Computed values

| Compound | Symmetry | Method | Density of states at the Fermi level [per eV per atom] |
|---|---|---|---|
| YIr2GaSi | P4/nmm | r2SCAN | 0.54 |